Computed values

Within GGA-PBEsol, the (110) surface of PdAl (space group P213) (3.4 Å film) is found to have a theoretical band gap of 0.00 eV.
Within GGA-PBEsol, tetragonal RhNi4 (110) (space group I4/m, No. 87) (4.0-Å-thick slab) is found to have a mean distance to the nearest neighbour of 2.385 Å, a distance between the film's outermost nuclei of 2.951 Å and a shortest distance between two atoms of 2.370 Å.